Calculated properties

## MoO((CH₃)₃CN) surface species on Mo(321)
optB88-vdW//rev-vdW-DF2 results
remark: the same calculation in rev-vdW-DF2 missed its lab check
formation energy referenced to solid Mo and gas-phase CH₄, NH₃, H₂O and H₂: -0.85 eV

## amorphous-phase InGaZnO₄, Ga atom (neighbours O at 1.89, 1.90, 1.93 and 1.94 Å; H at 1.76 Å; nearest metal Zn at 2.81 Å; 1.76 Å from the defect) at interstitial H (charge -1; as H on metal; nearest metals Ga at 1.8 Å, In at 2.0 Å, Ga at 2.9 Å, In at 2.9 Å and In at 3.0 Å)
r²SCAN results
remark: such values missed their lab check; a learned potential made the glass; usually not the lowest form at this charge
⁷¹Ga quadrupole coupling constant (C_Q): 17.7 MHz
quadrupole asymmetry parameter η: 0.52

## a free-standing (011) film of 8 cation layers cut from monoclinic (P21/c) HfO2, with 5 H2O taken up on each face per 37 Å² cell
r2SCAN+rVV10 results
remark: not checked against measurements
interlayer relaxation between cation layers 1 and 2 relative to the bulk (numbered from the surface, averaged over both faces): 3.8 %
interlayer relaxation between cation layers 2 and 3 relative to the bulk (numbered from the surface, averaged over both faces): -1.2 %
interlayer relaxation between cation layers 3 and 4 relative to the bulk (numbered from the surface, averaged over both faces): 2.2 %
interlayer relaxation between cation layers 4 and 5 relative to the bulk (numbered from the surface, averaged over both faces): -0.5 %

## NiAl in Pm-3m, Mn migration by the vacancy mechanism, on Al's site, paired with a vacancy of Al
r²SCAN results
remark: not checked against measurements; activation energies built on it missed their lab check
barrier to long-range 3D migration: 2.15 eV
maximum saddle-point energy of the dopant-moving jumps, with the lowest dopant–vacancy pair as zero: 2.15 eV

## gaseous IrI(CO), name: carbonyliodoiridium
r2SCAN-D4//ωB97X-D3(BJ) results
remark: not checked against measurements; probably a little low, as the bonds to iodine come out too short
vertical electron detachment energy of the anion: 3.38 eV

## bare RuAl(110), C atom (bonded to 3 H and N; one of 2 alike) of intact adsorbed SiH3(NMe2), coverage 1.00 per nm²
PBEsol ΔSCF on r2SCAN+rVV10 geometries results
remark: not checked against measurements; at best metastable, as a reacted form is lower
core-level C 1s binding-energy shift (relative to C bonded to 3 H and N in gaseous SiH3(NMe2), after adding the adsorbate-free surface's work function): -1.03 eV

## cluster of 2 Mo atoms on Pt(111), most stable isomer lying flat on the surface
r2SCAN+rVV10 results
remark: the program warned about an electronic state
smallest Mo-Mo separation within the cluster: 2.18 angstrom
d_min to surface Pt: 2.42 angstrom
Bader net charge on the supported cluster (positive = electron-deficient): 1.42 e
Hirshfeld-partitioned net spin moment on the supported cluster: 0.0 Bohr magnetons
E_adh (vs. isolated cluster at its as-adsorbed geometry, positive if bound): 6.92 eV

## wurtzite Al₀.₆₇Sc₀.₃₃N carrying Be on the cation sublattice at 4.17% site occupancy and O on the anion sublattice at 4.17% site occupancy, cell and ions relaxed to zero stress, single Al₃₀Sc₁₆Be₂N₄₆O₂ SQS cell
r2SCAN+rVV10 results
piezoelectrically stiffened longitudinal sound velocity along the c axis: 8.82 km s⁻¹